First-principles data

bare Cu(111) versus amorphous SiO2 with 4.1 OH per nm², initial uptake of Hf(NO3)4 after the inhibitor aniline (100 Pa; a layer with a one-molecule gap in each cell wherever it stays), precursor at 10 Pa by transition-state theory on r2SCAN+rVV10 (no better than guessing on published processes) (remark: this method missed its lab check on sticking probabilities; first steps on ideal surfaces, not a film's selectivity; one patch of a glass that a learned potential made; the slab has a lower form; this approach missed its lab check on selectivity; uptake on Cu(111) is rough) → log10 of the ratio of the uptake rate on Cu(111) to that on SiO<sub>2</sub> at 250 °C -11.7, log10 of the ratio of the uptake rate on Cu(111) to that on SiO<sub>2</sub> at 350 °C 3.2